## Sc$_{4}$SnO in No. 15, (311) slab
r2SCAN results
remark: perhaps lowered by a distortion
E$_{surf}$: 1.29 J/m²

## Ag3BiCl6 in R-3
r2SCAN results
absolute CBM offset between spin channels: 0.00 eV
splitting between the lowest and next conduction bands at the conduction band minimum: 1.17 eV
smallest energy separation to the next band among states near the valence band maximum: 0.36 eV
lowest hole effective mass in any crystal direction: 1.11 mₑ
largest principal effective mass of holes: 1.27 mₑ
splitting between the spin-up and spin-down valence band maxima: 0.00 eV

## Lu$_{3}$Si$_{4}$ in No. 71, (001) slab
r2SCAN results
WF: 2.79 eV

## Na2ZrO3 in C2/m
the study of doping limits (r2SCAN, against HSE06's band edges) results
n-type doping limit (E$_{CBM}$ − E$_{F}$): 0.55 eV

## Cr$_{9}$CoB$_{6}$ in No. 87
PBEsol results
theoretical bandgap energy: 0.00 eV

## Zr$_{3}$TaC$_{2}$N$_{2}$ in No. 166, (01$\bar{1}$8) slab
r2SCAN results
remark: on (01−18), O next to Zr, H to C
final-state energy for H$_{2}$O dissociation onto adjacent sites (r2SCAN): -1.32 eV

## HfZr$_{2}$N$_{2}$ in No. 12
r2SCAN results
incompressibility: 200 GPa

## SiTeS in P21/c
HSE06 results
theoretical bandgap energy: 2.67 eV

## Sr$_{2}$CeO$_{4}$ (distrontium cerium oxide) in No. 55
HSE06 results
theoretical bandgap energy: 4.18 eV

## AgCuZnSiTe$_{4}$ in No. 82
HSE06 results
theoretical bandgap energy: 1.61 eV

## In$_{10}$Si$_{2}$O$_{19}$ in No. 36
HSE06 results
magnetic moment per atom: 0.00 μB per atom

## Ra$_{3}$V$_{4}$O$_{13}$ in No. 15
HSE06 results
theoretical minimum direct band gap: 4.59 eV

## (105) Fe2ErSi2 surface in #139
r2SCAN results
E$_{surf}$: 1.91 J/m²

## CdI2-type platinic oxide, Sb dopant on a Pt site (SbPt)
the study of a defect (r2SCAN+rVV10, along one configuration coordinate) results
defect luminescence FWHM at 300 K: 0.49 eV
Huang–Rhys parameter S of the defect center: 11.7

## TbCuW2O8 in P-1
r2SCAN results
ΔE$_{f}$: -2.47 eV atom⁻¹

## KGaGe in No. 194, (0001) slab
r2SCAN results
remark: may be polar
E$_{surf}$: 0.71 J/m²

## Zr3ZnN in Cmcm, (001) surface
RPA, on RPBE's structures results
RPA adsorption energy of CO: -2.49 eV

## ScHf$_{6}$N in No. 15, Y in dilute solid solution
r2SCAN results
yttrium heat of solution: 0.54 eV
ΔH$_{sol}$(Y) at saturation: 0.54 eV
ΔV$_{rel}$(Y): 5.6 Å3

## Pb$_{3}$Sb$_{2}$Te$_{2}$S$_{4}$ in No. 166
HSE06 results
theoretical bandgap energy: 0.61 eV

## cadmium tin diphosphide chalcopyrite
the study of doping limits (r2SCAN, against HSE06's band edges) results
n-type doping limit (E$_{CBM}$ − E$_{F}$): -0.38 eV
p-type pinning level E$_{pin}$ − E$_{VBM}$: 0.15 eV

## half-Heusler ZrIrAs, (110) slab
r2SCAN results
WF: 3.83 eV

## Lu$_{2}$RhHg in No. 123
r2SCAN results
incompressibility: 99 GPa

## Zn4Se3S in R3m
r2SCAN+rVV10 results
flatness of the minimum-surface-energy crystal shape: 1
weighted surface energy of the Wulff shape: 0.569 J/m²
equilibrium crystal shape (ECS) sphericity Ψ: 0.90

## ordered Ge$_{0.1875}$Si$_{0.8125}$ in No. 1
r2SCAN results
incompressibility: 92 GPa

## CuGePS in No. 29
r2SCAN+rVV10 results
average volume per atom: 18.5 Å^3/atom

## defect chalcopyrite zinc indium selenide
HSE06 results
theoretical minimum direct band gap: 1.94 eV
experiment: smallest direct gap = 1.82 eV (thiogallate, 300 K, optical)

## CsSrI$_{3}$ (cesium strontium iodide) in No. 63
r2SCAN results
magnetic moment per atom: 0.00 μB per atom

## NaTbO2 in I41/amd
rev-vdW-DF2 results
ΔE$_{f}$: -2.94 eV atom⁻¹

## Sr$_{2}$BeO$_{3}$ in No. 15, (102) slab
r2SCAN+rVV10 results
E$_{surf}$: 0.90 J/m²

## PtTl in No. 194
r2SCAN+rVV10 results
incompressibility: 116 GPa

## Hg(C5H3N6)2·2H2O in P21/c
G0W0 with the Bethe-Salpeter equation (from r2SCAN) results
remark: estimated for the indirect exciton, with the direct one at 3.41 eV
theoretical optical energy gap from BSE on top of G0W0: 3.30 eV

## Hf$_{2}$Zr$_{2}$C$_{3}$ in No. 123
r2SCAN results
magnetic moment per atom: 0.00 μB per atom